With r2SCAN+rVV10, we obtain for Cu substituting for Hf in free-standing monolayer 1T-HfS2 (remark: a further charge may be stable) a most stable charge with Fermi level in mid gap of -1 e.
Calculations on 2% biaxially tensile-strained free-standing ML 2H-WSe2 containing one O_Se defect with HSE06 hybrid DFT yield a most stable charge with Fermi level in mid gap of 0.00 e and an only stable charge of 0.00 e.
Calculations on Si_S in free-standing monolayer 2H-WS2 with dielectric-dependent range-separated hybrid r2SCAN yield a most stable charge with Fermi level in mid gap of -1 e, a highest stable charge of 1 e and a lowest stable charge of -1 e.
With HSE06 hybrid DFT, we obtain for Co_Mo+V_S defect complex in free-standing 2H-MoS2 single layer a most stable charge with Fermi level in mid gap of 0.00 e, a highest stable charge of 1 e and a lowest stable charge of -1 e.